Calculated properties

Formula & Symmetry & System & Functional & Calculated band gap [eV] \\
\hline
ordered In$_{0.5}$Ga$_{0.5}$S & P6$_{3}$mc & nanosheet, 2 layers & DFT-LDA & 1.27 \\
ordered Y$_{2}$Se$_{0.5}$S$_{0.5}$Te$_{2}$ & Imm2 & - & HSE06@PBE & 1.38 \\
Ga$_{3}$P$_{2}$As(100) surface & I$\bar{4}$m2 & 5.8 Å film & SCAN & 0.42 \\
ordered K$_{0.5}$Na$_{0.5}$TaO$_{3}$ & R3 & - & rSCAN & 4.63 \\
HfSSe & P2$_{1}$/m & nanosheet, 2 layers & HSEsol & 1.30 \\
ordered Ta$_{0.5}$Nb$_{0.5}$Sb(010) surface & Imm2 & 7.5 Å film & DFT-LDA & 0.00 \\
Co2NiSi6 & I4/mmm & (100) surface, 3.8 Å film & r2SCAN meta-GGA & 0.00 \\
SnGe$_{2}$Te$_{3}$(010) surface & Cm & 6.4 Å film & DFT (PBE) & 0.48 \\